Simulation summary

* HfTa$_2$V$_3$C$_6$ (P4mm, No. 99): SCAN density of states N(E) averaged over approximately E$_F$ ± 0.4 eV 0.511 states/eV per atom
* MoIr$_5$ (Cmmm, No. 65): PET-OMat-S (machine-learned potential) lowest zone-centre optic mode frequency (negative when imaginary) 96.28 cm⁻¹
* InGaTe$_3$ (Cmc2$_1$, No. 36), uniaxial strain ε = +4.5% along [100]: r²SCAN+rVV10 E$_{strained}$ − E$_{unstrained}$ 10.54 meV atom⁻¹, uniaxial normal stress (compression negative) 2.218 GPa
* In$_2$Ga$_3$P$_4$Sb (R3m, No. 160), under biaxial strain of -1.6% in the (0001) plane: PET-MAD-S 1.6 (machine-learned potential) (remark: without LO-TO splitting) top zone-centre optical mode 381 cm⁻¹